Simulation summary

At the vdW-DF-C09 level, an In dopant on a Pb site (site 2 of 2) in LiIrPb2O6 [R3] (on 1 of 8 sublattice sites) shows a N(E) within ~0.4 eV of EF of 0.382 states/eV per atom. At the HSE level, a (11-20)-oriented MnHgTe2 surface [R-3m] (3.8 Å thick) shows a net magnetization of 1.2 μ_B/atom. At the HISS level, a Cl dopant on a Se site in Y4CuSeS2 [P2/m] (on 1 of 4 sublattice sites) shows a N(E) within ~0.4 eV of EF of 0.422 states/eV per atom. According to HSE, a Zr dopant on a Sr site in SrY3Zn4 [P4/mmm] (on 1 of 4 sublattice sites) has a substitution energy E_sub of 0.0 eV. According to optPBE-vdW, neutral antisite Ni on the Pd sublattice in VPdNi6 [P4/mmm] (32-site supercell, all Δμ = 0 relative to the elemental phases) (remark: doubtful: it includes the strain energy of another functional's geometry) has a defect formation energy of -0.3 eV. At the HISS level, the (100) surface of InGaAs2 [P-4m2] (18.7 Å film) shows an EA of 4.0 eV. At the PET-OMat-S (machine-learned potential) level, a (10-10)-oriented Pd6Ge2S surface [P-62m] (17.9 Å thick) shows a surface formation energy of 1.2 J/m². At the GGA-PBEsol level, a (110) film of Zr4N (about 11 Å thick, with Hf for the outermost Zr) shows a N(E) within ~0.2 eV of EF of 0.962 states/eV per atom.